[LDA] (Zn, W) co-doped monoclinic ZrO2 (P21/c) with 6.25% Zn and 6.25% W on the cation sites, stress-free, one quasi-random Zr28Zn2W2O64 cell (remark: not checked against measurements): smallest of the three pseudocubic lattice parameters = 5.067 Å, median of the three pseudocubic lattice parameters = 5.160 Å, longest pseudocubic lattice parameter = 5.219 Å
[HSE06] wurtzite GaN (P63mc), In on Ga's site next to a vacancy of Ga, charge 0, spin 3/2, about Cs symmetry, nucleus: N with 3 Ga at 1.92 to 1.93 Å, 3.61 Å from the atom with the most spin, mean of 2 alike: ¹⁴N Fermi contact hyperfine constant = 12.6 MHz, ¹⁴N anisotropic hyperfine constant b (A∥ = a + 2b) = 12.2 MHz, ¹⁴N quadrupole coupling constant e²qQ/h = 3.84 MHz, asymmetry of the EFG tensor = 0.04, net spin within the atom's Voronoi cell = 0.799 electrons, spin-up minus spin-down s occupation in the atom's PAW sphere = 0.023 electrons
[HSE06] α-quartz O2Si, defect pair of Al on the Si site and As on the Si site (AlSi–AsSi), net spin 1 μB at charge +1 and 0 μB at charge 0: mass-weighted displacement ΔQ between charge states +1 and 0 = 2.03 amu^½ Å, largest atomic displacement between the +1 and 0 charge states = 0.17 Å
[HSE06 ΔSCF on r²SCAN+rVV10 geometries] clean m-HfO2(-111), O atom (bonded to C, and to Hf of the surface; O-C 1.17 Å, O-surface Hf 2.45 Å; one of 2 alike) of intact adsorbed dicobalt hexacarbonyl tert-butylacetylene, coverage 0.76 per nm² (remark: not checked against measurements; at best metastable, as a reacted form is lower; less sure, as electrons probably drifted into a level that the hole pulls down): core-level O 1s binding-energy shift (relative to O bonded to C in gaseous CCTBA) = -1.11 eV
[r²SCAN+rVV10] La2Si2O7 with an amorphous structure, reaction Si-O + NH3 → Si-NH2 + H-O of one molecule with one Si-O bond, mean over 2 typical bonds (remark: barely checked against measurements; a learned potential made the glass; probably about 0.2 eV too low, to judge by coupled cluster on molecules; the search is unsure in glasses with a metal; at some sites the attacked bond doesn't fully break; a higher saddle may lie on the way; at some sites it includes a lasting rearrangement of the glass): energy of the activated complex relative to the free gas and the bare glass = 2.09 eV
[HSE06 on r²SCAN geometries] amorphous gallium-zinc oxide (1:2 Ga:Zn), O atom (bonded to 1 Ga and 2 Zn; 3.19 Å from the defect) at an O vacancy with one H 2.6 Å away (charge -1; as H on metal; the missing O was bonded to 4 Zn; the metals nearest to the vacant site are Zn at 1.5 Å, Zn at 1.6 Å, Zn at 1.8 Å, Zn at 2.1 Å and Zn at 3.5 Å) (remark: such values missed their lab check; a learned potential made the glass; metals trap two of the electrons, and in HSE06 such forms are almost never as stable as charge +1): ¹⁷O NMR quadrupolar coupling parameter C_Q = 5.23 MHz
[binary-encounter-Bethe (BEB) theory on G0W0 levels//ωB97X-D3(BJ)] gaseous Ge(allyl)Cl3, name: (allyl)trichlorogermane (remark: not checked against measurements): 12 eV total electron ionisation (EI) cross-section = 0.308 Å², 15 eV total electron ionisation (EI) cross-section = 2.71 Å², 20 eV total electron ionisation (EI) cross-section = 7.69 Å², 30 eV total electron ionisation (EI) cross-section = 14.6 Å², 50 eV total electron ionisation (EI) cross-section = 20.0 Å², 70 eV total electron ionisation (EI) cross-section = 20.8 Å²
[TASK on r²SCAN geometries] rhombohedral InGaZnO4 (R3m) with Re substituting for 11.1% of the In (1.4×10²¹ dopants per cm³), crystal with Ga and Zn in separate layers, periodic array of neutral dopants, at the undoped r2SCAN lattice, no spin-orbit coupling (remark: not checked against measurements): Fermi energy measured from the bottom of the conduction band for rigid filling of the undoped host bands with as many electrons = 1.249 eV, rigid-band density of states at the Fermi level of the undoped host at the same electron concentration = 2.1e+21 per eV per cm³